First-principles data

compound  theory  remark  result
amorphous Co67B28C5  r²SCAN  a learned potential made the glass  mass density ρm 7.94 g/cm^3
amorphous Nb25Zr23Te52 oxide  r2SCAN+rVV10  a learned potential made the glass  dens. 5.164 g/cm^3; Young's modulus (Y) 60.050 GPa; mean cation coordination number 4.922; average bond distance 2.007 angstrom; E_form -2.156 eV/atom